## TaNbCN (Cm, monoclinic), under 6 GPa
PBE results
average volume per atom: 11.0 Å^3/atom

## Ga2AlAs3 (Imm2, orthorhombic), biaxial ε_∥ = +2%, (001) plane
PBEsol results
average volume per atom: 23.2 Å^3/atom

## WAlN2 (Pmm2, orthorhombic)
RPBE results
calculated band gap E_g: 0.00 eV

## Ga3B3N5As (P3m1), +1.5% biaxial strain in the (0001) plane
r2SCAN+rVV10 results
lattice parameter a: 2.849 Å
c: 17.69 Å
density: 5.162 g/cm^3
avg. NN distance r_NN: 1.723 Å
shortest N–neighbor distance in the first coordination shell: 1.504 Å
maximum first-shell bond length around nitrogen: 1.732 Å